{"formula": "Ru(0001)-p(2×2)-O (θ = 1/4, hcp sites)", "case": "surface Ru atom (bonded to 9 Ru, and to Cl of the adsorbate; 1.2 Å below the adsorbate-free surface's top heavy atom; one of 4 alike) beside reacted SnCl4 (split into Cl3Sn (on O and Ru) and Cl (on Ru)), areal coverage of 0.99 per square nanometer", "xc": "r2SCAN on r2SCAN+rVV10 geometries", "remark": "other products may be lower", "ground-state QTAIM charge of Ru [e]": 0.13, "Bader charge of Ru with the core hole (hole charge included) [e]": -0.17, "max–min spread in initial-state Ru 3d5/2 chemical shifts among like atoms [eV]": 0.06}
{"formula": "bare RuAl(110)", "case": "surface Ru atom (bonded to 6 Al and 4 Ru, and to N of the adsorbate; 0.2 Å above the adsorbate-free surface's top heavy atom) beside intact adsorbed HNEtMe, coverage 1.00 per nm²", "xc": "r2SCAN on r2SCAN+rVV10 geometries", "ground-state QTAIM charge of Ru [e]": -1.49, "Bader charge of Ru with the core hole (hole charge included) [e]": -1.36}